Computed values

When the second intermediate in the aqueous cleavage of the Si-N bond of Si(NH2)2-NH in the ring Si(NH2)2NH(SiH2NH) (a cluster model of silicon nitride) by water (helped by H3PO4) (3 further explicit waters, etchant at 1 mol/L, associative path; at this point: adduct) is calculated with ωB97M-V/SMD//B3LYP-D4, the Si-N Wiberg bond order (bond to the leaving group) is 0.59 and the intrinsic atomic orbital charge on the leaving N is -1.17 e.

When transition state 3 for aqueous-phase rupture of the Si–N bond by NH<sub>3</sub> in a Si(NH<sub>2</sub>)<sub>3</sub>-NH<sub>2</sub> cluster representing silicon nitride (3 further explicit waters, etchant at 1 mol/L, associative path; at this point: H transfer) is calculated with ωB97M-V/SMD//B3LYP-D4, the Si-N Wiberg bond order (bond to the leaving group) is 0.38, the intrinsic atomic orbital charge on the central Si is 1.68 e and the intrinsic atomic orbital charge on the leaving N is -0.76 e.

When the first intermediate in the aqueous cleavage of the Si-N bond of SiF2-NH in the ring SiF2NH(SiH2NH)3 (a cluster model of silicon nitride) by HF with H3O⁺ (3 further explicit waters, etchant at 1 mol/L, its parts already together, associative path; at this point: adduct) is calculated with ωB97M-V/SMD//B3LYP-D4, the Si-N Wiberg bond order (bond to the leaving group) is 0.70, the intrinsic atomic orbital charge on the central Si is 1.92 e and the intrinsic atomic orbital charge on the leaving N is -1.17 e.

When the second TS of Si-N bond scission by the HF<sub>2</sub>⁻ ion in aqueous solution (SiF<sub>3</sub>-N(SiH<sub>3</sub>)<sub>2</sub> cluster model of silicon nitride) (no further explicit waters, etchant at 1 mol/L, associative path; at this point: Si-F forms and H transfer) is calculated with ωB97M-V/SMD//B3LYP-D4, the Si-N Wiberg bond order (bond to the leaving group) is 0.52, the intrinsic atomic orbital charge on the central Si is 2.01 e, the intrinsic atomic orbital charge on the leaving N is -1.19 e and the Si-F Wiberg bond order (forming bond) is 0.12.